Simulation summary

formula, case, functional, remark, "mean initial-state Se 3d binding energy shift of 2 atoms at 5.5 Å from the defect centre, relative to the pristine crystal [eV]"
2H-WSe2, "Re_W defect, polytype 2H, measured unit-cell dimensions, charge q = -1", r²SCAN, "such values missed their lab check, which had only other elements", -0.29